Compound & Space group & System & Method & Surface energy γ [J m⁻²] \\
\hline
SnLiTe$_{2}$(24-1) slab & C2/c, No. 15 & - & DFT-r2SCAN & 0.24 \\
tetragonal InTe(310) slab & I4/mcm, No. 140 & - & RPBE & 0.05 \\
RhRu$_{6}$Ta$_{5}$(011) slab & Immm, No. 71 & - & DFT-r2SCAN & 2.83 \\
Sn$_{3}$Ti$_{5}$(10-11) slab & P6$_{3}$/mcm, No. 193 & - & DFT (LDA) & 1.84 \\
InMoHf$_{2}$(110) slab & Fm-3m, No. 225 & - & DFT-r2SCAN & 1.86 \\
BeNb(221) slab & Pm-3m, No. 221 & - & r2SCAN+rVV10 & 2.54 \\
Pt$_{6}$Si$_{5}$(115) slab & P2$_{1}$/m, No. 11 & - & DFT-r2SCAN & 1.63 \\
Rh2CuZn3 & Cmmm & (010) surface & r2SCAN+rVV10 & 2.05 \\